DFT results

Within PBE0-D3(BJ) on r2SCAN+rVV10 geometries, the reaction Hf-O + HBr → Hf-Br + H-O of one molecule with one Hf-O bond in amorphous HfSiO4 (at one 2.11 Å bond picked as typical, with the attacked Hf bonded to 6 O, and the leaving O to 1 Si and 2 Hf at angles of 92° and 135° to the bond) (remark: a learned potential made the glass; the attacked bond doesn't fully break) is found to have a computed zone-center band gap of the transition-state supercell of 5.75 eV and a computed HOMO–LUMO gap of the product cell at Γ of 5.88 eV.
Within PBE0-D3(BJ) on r2SCAN+rVV10 geometries, the reaction Si-O + HBr → Si-Br + H-O of one molecule with one Si-O bond in BPSG (Si28B6P4O75 model, Si:B:P = 14:3:2) (single typical site: bond length 1.63 Å, Si under attack with 4 O neighbors, departing O with 2 Si neighbors and a bond angle of 141°) (remark: the glass is a bond-switching model) is found to have a computed E_g(Γ) before the molecule arrives of 7.81 eV, a computed zone-center band gap of the supercell with the intact molecule next to the reaction site of 7.21 eV, a computed zone-center band gap of the transition-state supercell of 6.72 eV and a computed HOMO–LUMO gap of the product cell at Γ of 7.62 eV.
The reaction P-O + H2S → P-SH + H-O of one molecule with one P-O bond in phosphorus-doped oxide (PSG) with 1 P per 8 Si (Si32P4O74 cell) (one reaction site chosen for a low transition state: 1.58 Å bond, attacked P 4-fold coordinated by O, leaving O linked to 1 P and 1 Si at 143° from the bond) was studied in PBE0-D3(BJ) on r2SCAN+rVV10 geometries (remark: the glass is a bond-switching model), where its computed E_g(Γ) before the molecule arrives equals 7.79 eV, its computed zone-center band gap of the supercell with the intact molecule next to the reaction site equals 6.43 eV and its computed HOMO–LUMO gap of the product cell at Γ equals 6.81 eV.
Within r2SCAN+rVV10, the reaction Si-C + CH3OH → Si-OCH3 + H-C of one molecule with one Si-C bond in a-SiBCN containing 8 at.% H (Si28B24N54C8H10 cell) (at one 1.77 Å bond picked for a low product, with the attacked Si bonded to 2 N and 1 C, and the leaving C to 1 B and 2 Si at angles of 110° and 117° to the bond) (remark: the glass is a bond-switching model; this glass's gap and easiest reactions may be those of defects; the molecule splits at another bond first; the attacked bond doesn't fully break) is found to have a computed HOMO–LUMO gap of the product cell at Γ of 2.50 eV.
Within PBE0-D3(BJ) on r2SCAN+rVV10 geometries, the reaction Ge-S + H2S → Ge-SH + H-S of one molecule with one Ge-S bond in amorphous GeS2 network (single typical site: bond length 2.26 Å, Ge under attack with 4 S neighbors, departing S with 2 Ge neighbors and a bond angle of 82°) (remark: a learned potential made the glass) is found to have a computed E_g(Γ) before the molecule arrives of 3.29 eV, a computed zone-center band gap of the supercell with the intact molecule next to the reaction site of 3.29 eV, a computed zone-center band gap of the transition-state supercell of 3.32 eV and a computed HOMO–LUMO gap of the product cell at Γ of 3.32 eV.
Within PBE0-D3(BJ) on r2SCAN+rVV10 geometries, the reaction La-O + HCl → La-Cl + H-O of one molecule with one La-O bond in amorphous La2O3 network (for a single typical 2.41 Å bond, target La 6-fold coordinated by O, leaving O 4-fold by La at 95°, 98° and 110° to the bond) (remark: a learned potential made the glass; the molecule falls apart with no barrier; the attacked bond doesn't fully break) is found to have a computed HOMO–LUMO gap of the product cell at Γ of 5.62 eV.
Within PBE0-D3(BJ) on r2SCAN+rVV10 geometries, the reaction Nb-O + HF → Nb-F + H-O of one molecule with one Nb-O bond in amorphous Nb2O5 network (local geometry of one site selected for a low transition state: Nb–O 1.79 Å, Nb–O–Nb 144°, 6 O nearest neighbours at the attacked Nb, 2 Nb at the leaving O) (remark: a learned potential made the glass) is found to have a computed E_g(Γ) before the molecule arrives of 5.09 eV.
Within r2SCAN+rVV10, the reaction Si-N + CH3OH → Si-OCH3 + H-N of one molecule with one Si-N bond in amorphous Si2N2O network (for a single 1.72 Å bond selected for its low transition-state energy, attacked Si coordinated by 1 O and 3 N, leaving N by 3 Si at 87° and 122° to that bond) (remark: a learned potential made the glass) is found to have a computed E_g(Γ) before the molecule arrives of 3.21 eV and a computed zone-center band gap of the supercell with the intact molecule next to the reaction site of 3.30 eV.